Simulation summary

- Co1 F6 Na1 Ni1 [No. 146]: DFT (r2SCAN) cohesive energy (E_coh) 4.12 eV per atom
- Ca2 Cu6 La1 [No. 191]: DFT (r2SCAN) cohesive energy (E_coh) 3.61 eV per atom, DOS at E_F 0.592 per eV per atom
- Au2 C1 Cl1 Cs4 N1 [No. 160]: r2SCAN+rVV10 cohesive energy (E_coh) 3.51 eV per atom
- Cr1 F1 O3 Ti1 [No. 9]: DFT-PBE cohesive energy (E_coh) 5.98 eV per atom
- Ba2 Fe1 Mg1 O6 [No. 225]: DFT (r2SCAN) cohesive energy (E_coh) 5.03 eV per atom
- MnO(OH) (manganese oxyhydroxide) [No. 31]: r2SCAN+rVV10 cohesive energy (E_coh) 4.62 eV per atom
- C6 Cd1 Cu3 K1 N6 [No. 149]: DFT (r2SCAN) cohesive energy (E_coh) 5.02 eV per atom
- MgRu [Pm-3m]: DFT (r2SCAN) cohesive energy (E_coh) 3.75 eV per atom